InGaZnO4 in the amorphous state, In atom (bonded to 5 O; 3.24 Å from the defect) at an O vacancy (charge +2; the missing O was bonded to 2 Ga and 1 Zn; nearest metals Ga at 2.1 Å, Zn at 2.2 Å, Ga at 2.6 Å, Zn at 3.0 Å and In at 3.2 Å) / r2SCAN (remark: not checked against measurements; a learned potential made the glass; without the cell's charged background, about 0.2 eV higher per unit of positive charge; with the core hole its sign may differ) / initial-state In 1s binding-energy shift (relative to its element's mean in the defect-free film): 0.28 eV / initial-state In 1s binding-energy shift (relative to the same atom without the defect): 0.12 eV
amorphous In-Ga oxide (In:Ga = 3:1), In atom (with a share of the trapped electrons; neighbours O at 2.06, 2.16, 2.27 and 2.47 Å; nearest metal In at 2.80 Å; 3.88 Å from the defect) at interstitial H (charge -1; as a hydroxyl; nearest metals In at 2.7 Å, In at 2.7 Å, In at 2.7 Å, In at 2.8 Å and In at 2.9 Å) / r2SCAN (remark: not checked against measurements; a learned potential made the glass; it may ionize in a larger cell; metals trap two of the electrons, and in HSE06 such forms are almost never as stable as charge +1; without the cell's charged background, about 0.2 eV higher per unit of positive charge; with the core hole its sign may differ) / initial-state In 1s binding-energy shift (relative to its element's mean in the defect-free film): 0.14 eV / initial-state In 1s binding-energy shift (relative to the same atom without the defect): -0.15 eV
In2O3 in the amorphous state, In atom (bonded to 5 O; 3.96 Å from the defect) (the higher in shift of 2 such) at an O vacancy (charge 0; the missing O was bonded to 3 In; nearest metals In at 1.9 Å, In at 2.4 Å, In at 3.1 Å, In at 3.7 Å and In at 3.8 Å) / r2SCAN (remark: not checked against measurements; a learned potential made the glass; the structure isn't a minimum in HSE06; it may ionize in a larger cell; includes a lasting rearrangement of the glass; with the core hole its sign may differ) / initial-state In 1s binding-energy shift (relative to its element's mean in the defect-free film): 0.33 eV / initial-state In 1s binding-energy shift (relative to the same atom without the defect): 0.08 eV
amorphous In-Ga-Zn oxide (In:Ga:Zn = 2:1:2), In atom (bonded to 6 O; 2.88 Å from the defect) at interstitial H (charge -1; as a hydroxyl; nearest metals Ga at 2.3 Å, In at 2.4 Å, In at 2.6 Å, Zn at 2.7 Å and In at 2.9 Å) / r2SCAN (remark: not checked against measurements; a learned potential made the glass; metals trap two of the electrons, and in HSE06 such forms are almost never as stable as charge +1; without the cell's charged background, about 0.2 eV higher per unit of positive charge; with the core hole its sign may differ) / initial-state In 1s binding-energy shift (relative to its element's mean in the defect-free film): -0.25 eV / initial-state In 1s binding-energy shift (relative to the same atom without the defect): 0.24 eV
amorphous indium gallium zinc oxide with an atomic ratio of In:Ga:Zn = 5:1:6, In atom (neighbours O at 2.13, 2.19, 2.23, 2.26 and 2.32 Å; H at 1.87 Å; nearest metal In at 3.29 Å; 1.87 Å from the defect) at interstitial H (charge -1; as H on metal; nearest metals In at 1.9 Å, In at 1.9 Å, In at 2.8 Å, Zn at 3.0 Å and Zn at 3.2 Å) / r2SCAN (remark: not checked against measurements; a learned potential made the glass; usually not the lowest form at this charge; without the cell's charged background, about 0.2 eV higher per unit of positive charge; with the core hole its sign may differ) / initial-state In 1s binding-energy shift (relative to its element's mean in the defect-free film): 0.38 eV / initial-state In 1s binding-energy shift (relative to the same atom without the defect): 0.22 eV
amorphous indium gallium zinc oxide with an atomic ratio of In:Ga:Zn = 3:2:1, In atom (bonded to 5 O; to 6 O without the defect; 2.85 Å from the defect) at interstitial H (charge +1; as a hydroxyl; nearest metals Zn at 2.4 Å, Ga at 2.5 Å, In at 2.6 Å, In at 2.9 Å and Ga at 3.0 Å) / r2SCAN (remark: not checked against measurements; a learned potential made the glass; without the cell's charged background, about 0.2 eV higher per unit of positive charge; with the core hole its sign may differ) / initial-state In 1s binding-energy shift (relative to its element's mean in the defect-free film): 0.07 eV / initial-state In 1s binding-energy shift (relative to the same atom without the defect): 0.17 eV
amorphous InZnO_x (In/Zn = 2/1), In atom (neighbours O at 2.05, 2.08, 2.16, 2.19 and 2.21 Å; nearest metal In at 3.04 Å; 2.76 Å from the defect) at an O vacancy (charge +2; the missing O was bonded to 3 In; nearest metals In at 2.2 Å, In at 2.2 Å, In at 2.8 Å, In at 3.3 Å and In at 3.6 Å) / r2SCAN (remark: not checked against measurements; a learned potential made the glass; includes a lasting rearrangement of the glass; without the cell's charged background, about 0.2 eV higher per unit of positive charge; with the core hole its sign may differ) / initial-state In 1s binding-energy shift (relative to its element's mean in the defect-free film): 0.43 eV / initial-state In 1s binding-energy shift (relative to the same atom without the defect): 0.57 eV
amorphous indium gallium zinc oxide with an atomic ratio of In:Ga:Zn = 10:1:1, In atom (neighbours O at 2.08, 2.12, 2.18 and 2.31 Å; H at 1.80 Å; nearest metal In at 3.17 Å; 1.8 Å from the defect) at an O vacancy holding one H (charge -1; as H on metal; the missing O was bonded to 4 In; nearest metals In at 2.2 Å, In at 2.4 Å, In at 2.5 Å, In at 2.6 Å and In at 2.6 Å) / r2SCAN (remark: not checked against measurements; a learned potential made the glass; it may ionize in a larger cell; metals trap two of the electrons, and in HSE06 such forms are almost never as stable as charge +1; without the cell's charged background, about 0.2 eV higher per unit of positive charge; with the core hole its sign may differ) / initial-state In 1s binding-energy shift (relative to its element's mean in the defect-free film): 0.41 eV / initial-state In 1s binding-energy shift (relative to the same atom without the defect): 0.22 eV